Simulation summary

formula & system & functional & remark & result \\
\hline
ErAs/AlGaN2(0001) contact & - & r²SCAN with HSE06 band edges & this method failed its lab check; 4f levels left out & n-type Schottky barrier height 0.56 eV; p-type Schottky barrier height 3.63 eV \\
I4/mmm Gd2BiO2(103) on I4/mcm SrS2(112) & - & r²SCAN+rVV10 with HSE06 band edges & this method failed a lab check: a barrier's change between two metals on one substrate; 4f levels left out & n-type Schottky barrier height 1.70 eV; p-type Schottky barrier height 0.67 eV \\
Im-3m Mo(110) on Cmcm SnSe(010) & - & r²SCAN+rVV10 with HSE06 band edges & this method failed a lab check: a barrier's change between two metals on one substrate & n-type Schottky barrier height 0.45 eV; p-type Schottky barrier height 0.04 eV \\
La2Zr2O7(110) with a TiRu(110) overlayer & - & r²SCAN+rVV10 with HSE06 band edges & this method failed a lab check: a barrier's change between two metals on one substrate & n-type Schottky barrier height 1.50 eV; p-type Schottky barrier height 4.05 eV \\
WSi2/CdZnTe2(001) contact & - & r²SCAN with HSE06 band edges & this method failed a lab check: a barrier's change between two contacts on one III–V crystal; this method failed a lab check: a barrier's change between two nitrides or other such compounds on Si or Ge & n-type Schottky barrier height 0.61 eV; p-type Schottky barrier height 0.87 eV \\
Sr2Sn(100) with an Au(111) overlayer & - & r²SCAN+rVV10 with HSE06 band edges & this method failed a lab check: a barrier's change between two metals on one substrate & n-type Schottky barrier height 0.51 eV; p-type Schottky barrier height 0.02 eV \\
Pd3B/O-terminated diamond(110) contact & - & r²SCAN with HSE06 band edges & this method failed its lab check & n-type Schottky barrier height 3.52 eV; p-type Schottky barrier height 1.78 eV \\
LaSn3/H-terminated diamond(111) contact & - & r²SCAN with HSE06 band edges & this method failed its lab check & n-type Schottky barrier height 4.61 eV; p-type Schottky barrier height 0.69 eV \\
amorphous Zr0.8La0.2O1.9 on monolayer WSe2 & - & r²SCAN with hybrid band edges & a learned potential made the glass; this method failed its lab check & conduction band discontinuity (Zr0.8La0.2O1.9 relative to WSe2) 1.833 eV; valence band discontinuity (hole barrier) 2.112 eV \\
Lu2O3(110) with a NbO(110) overlayer & - & r²SCAN+rVV10 with HSE06 band edges & this method failed a lab check: a barrier's change between two metals on one substrate & n-type Schottky barrier height 1.34 eV; p-type Schottky barrier height 4.37 eV \\
Pt(001) contact on GaN(0001) with N replaced by C at the interface & 1.42×10¹⁴/cm² & DFT (r2SCAN) & the cell has a built-in field; an idealized interface; this method failed its lab check on Si and Ge & ΦBn 1.54 eV; barrier height for hole injection from the contact 0.81 eV \\
Ba/SiGe(110) contact & - & r²SCAN with HSE06 band edges & - & n-type Schottky barrier height 0.64 eV; p-type Schottky barrier height 0.39 eV \\
TiB2/c-BN(001) contact & - & r²SCAN with HSE06 band edges & this method failed its lab check & n-type Schottky barrier height 2.52 eV; p-type Schottky barrier height 3.26 eV \\
ScRh on InGaAs2(001) & - & r²SCAN with HSE06 band edges & this method failed its lab check & n-type Schottky barrier height -0.35 eV; p-type Schottky barrier height 0.87 eV \\
monolayer HfSe2 on a Rh(111) electrode & - & r²SCAN+rVV10 with HSE06 band edges & this method failed a lab check: a barrier's change between two contacts, against spectra & n-type Schottky barrier height 0.34 eV; p-type Schottky barrier height 0.796 eV \\
KF(100) with a TaIrTe4(001) overlayer & - & r²SCAN+rVV10 with HSE06 band edges & this method failed a lab check: a barrier's change between two metals on one substrate & n-type Schottky barrier height 5.03 eV; p-type Schottky barrier height 3.37 eV \\
Se in place of Si at the interface of NiSi2(001) on Si(001) & 1.69×10¹⁴ per cm² & DFT (r2SCAN) & a lone dopant may differ; an idealized interface; this method failed its lab check & ΦBn 0.19 eV; barrier height for hole injection from the contact 0.59 eV \\
CaAg/6H-SiC(0001) contact & - & r²SCAN with HSE06 band edges & this method failed its lab check & n-type Schottky barrier height 1.07 eV; p-type Schottky barrier height 1.84 eV \\
ScNi/Ge(110) contact & - & r²SCAN with HSE06 band edges & this method failed its lab check & n-type Schottky barrier height 0.43 eV; p-type Schottky barrier height 0.23 eV \\
RhIn on α-Ga2O3(0001) & - & r²SCAN with HSE06 band edges & this method failed its lab check & n-type Schottky barrier height 1.98 eV; p-type Schottky barrier height 2.64 eV \\
ScAlN2(010) [wurtzite (10-10)] with a MoP2(111) overlayer & - & r²SCAN+rVV10 with HSE06 band edges & this method failed a lab check: a barrier's change between two metals on one substrate & n-type Schottky barrier height 1.35 eV; p-type Schottky barrier height 2.85 eV \\
monolayer TiS3 on an Ir(111) electrode & - & r²SCAN+rVV10 with HSE06 band edges & the sheet didn't stay whole; this method failed a lab check: a barrier's change between two contacts, against spectra & n-type Schottky barrier height 0.168 eV; p-type Schottky barrier height 0.947 eV \\
LiAlSi(110) with a Mo2B(211) overlayer & - & r²SCAN+rVV10 with HSE06 band edges & this method failed a lab check: a barrier's change between two metals on one substrate & n-type Schottky barrier height 0.11 eV; p-type Schottky barrier height 0.36 eV \\
interface between Rh(111) and Ga2O3(0001) (corundum type) & - & r²SCAN+rVV10 with HSE06 band edges & - & n-type Schottky barrier height 1.87 eV \\